Calculated properties

Y$_{2}$OTe$_{2}$ (space group P$\bar{6}$m2, No. 187), (11$\bar{2}$0) surface plane, t$_{film}$ = 4.0 Å
functional: DFT (PBE)
mean distance to the nearest neighbour: 2.605 Å
distance between the film's outermost nuclei: 2.590 Å
shortest distance between two atoms: 2.022 Å